r²SCAN on r²SCAN+rVV10 geometries predicts that a surface Rh atom (bonded to 9 Rh, and to F of the adsorbate; level with the adsorbate-free surface's top heavy atom; one of 8 alike) beside reacted ClF3 (split into Cl (on Rh) and 3 × F (on Rh)) on bare Rh(111) surface (surface coverage 1.01 nm⁻²) (remark: other products may be lower) has a ground-state Bader charge of Rh of 0.15 e, a final-state partial charge on Rh from Bader analysis, including the charge of the core hole of 0.01 e and an initial-state ΔBE(Rh 3d5/2) range across like atoms (max − min) of 0.30 eV.